Calculated properties

Formula  System  Method  Remark  Result
Bi on Ti's site in amorphous Ti35Al15N50  mean over sites  PBEsol on r2SCAN geometries  not checked against measurements; a learned potential made the glass; some hops don't start from their lowest state; only 1 site gave a value; sites were chosen for an easy hop of the host's atom  activation barrier for a jump into an adjacent vacant Ti site 0.09 eV
bare Mo(100) following hydrogen adsorption, 5.1 × 10¹⁴ cm⁻² H added  reaction H(g) → H(surface), in-plane supercell area: 0.79 nm2  RPBE//r2SCAN+rVV10  r2SCAN+rVV10 missed its lab check; a rebuilt layer, which a real surface needn't reach; r2SCAN+rVV10's magnetism here may be an artefact  mean differential reaction energy over the range from zero to this coverage -2.83 eV
TS2 structure on the Al–O cleavage pathway of AlCl2(H2O)-OAl(OH)2(H2O) (a molecular model of Al2O3) reacting with H3PO4 in water  3 further explicit waters, etchant at 1 mol/L, a path on which the metal first binds the new group; at this point: Al-O breaks  ωB97M-V/SMD//B3LYP-D4  -  Wiberg bond index (WBI) for the Al-O bond to the departing group 0.14; central Al atomic charge (IAO) 1.21 e; q$_{IAO}$(leaving O) -0.88 e
AlH(CH$_{3}$)$_{2}$_ads → AlH(CH$_{3}$)_ads + CH$_{3}$_ads on the Al/Ni-terminated (110) face of NiAl (areal density of preadsorbed Ni = 22.4 nm⁻²)  periodic surface cell of 0.94 square nanometres  r2SCAN+rVV10//rev-vdW-DF2  the same calculation in rev-vdW-DF2 missed its lab check on clean surfaces' barriers; the surface itself rearranges; may include the slab's own magnetism; the program warned about an electronic state; the layer rearranges into a higher form than its reference, and a lower one may exist; an adsorbed state may be short-lived; it may split as it lands  activation barrier relative to the adsorbed reactant 0.33 eV
a-In-Ga-O (cation ratio In:Ga = 1:1)  O atom (bonded to 3 In and 1 Ga; 3.20 Å from the defect) at an O vacancy holding two H (charge +2; as one H on metal and a hydroxyl; the missing O was bonded to 2 In and 1 Ga; nearest metals Ga at 1.8 Å, In at 2.3 Å, In at 2.9 Å, In at 3.7 Å and Ga at 3.7 Å)  r2SCAN  such values missed their lab check; a learned potential made the glass; the sign means little, as η is near 1  ¹⁷O C_Q 1.39 MHz; quadrupolar asymmetry parameter η$_{Q}$ 0.96
hydroxylated (001) surface of monoclinic ZrO$_{2}$ with 7.5 bridging OH groups per nm²  band of the antisymmetric Zr-O stretch of OH bonded to two Zr (2 modes per cell) at the reacting site after the step O-H* + MoO2Cl2 → O-MoO2Cl* + HCl, slab model with a cell area of 1.1 nm²  PBEsol  not checked against measurements; the product may have lower forms; less sure, as it couples to atoms that were held  IR intensity per cell with the field normal to the surface 3.7 km/mol
gas-phase protolysis Ir(acac)3 + HI → Ir(acac)2I + Hacac  Hacac: acetylacetone (enol), acac: acetylacetonate  r2SCAN-D4//ωB97X-D3(BJ)  the same calculation in ωB97M-V missed its lab check on transition metals' reaction enthalpies  enthalpy of reaction at 298 K 62.2 kJ/mol
amorphous Ga-Zn oxide (Ga:Zn = 2:1)  O atom (neighbours Ga at 1.87 Å (which has 4 O), Ga at 1.89 Å (4 O), Ga at 2.15 Å (5 O)), defect-free, quenched sample 5  LAK ΔSCF on r2SCAN geometries  not checked against measurements; a learned potential made the glass  E$_{B}$(O 1s) − ⟨E$_{B}$(O 1s, defect-free film)⟩ -0.11 eV